Calculated properties

r2SCAN predicts that an In atom (bonded to 5 O; 2.73 Å from the defect) at an O vacancy with one H 2.7 Å away (charge -1; as H on metal; the missing O was bonded to 1 In and 3 Zn; the metals nearest to the vacant site are In at 1.4 Å, Zn at 2.2 Å, Zn at 2.4 Å, Zn at 3.0 Å and In at 3.2 Å) in InGaZnO₄ in the amorphous phase (remark: not checked against measurements; a learned potential made the glass; metals trap two of the electrons, and in HSE06 such forms are almost never as stable as charge +1; includes a lasting rearrangement of the glass; without the cell's charged background, about 0.2 eV higher per unit of positive charge; with the core hole its sign may differ) has an In 1s binding energy shift without final-state effects, relative to the In average in the defect-free film of -0.19 eV and a defect-induced initial-state shift in the In 1s binding energy of the same atom of -0.11 eV.
rev-vdW-DF2 predicts that the reaction CH3CH2OH* → CH3CHOH* + H* on Mo(110) precovered with 1.7 C6H6 per nm² (1.75 nm² cell) has a dTS(C-H), breaking bond of 1.48 Å, an imaginary frequency of the transition state (magnitude, rigid slab) of 1028 1/cm, a net charge on the adsorbate at the saddle point (Bader partitioning) of -0.43 e and a zero-point energy contribution to the forward activation barrier of -0.18 eV.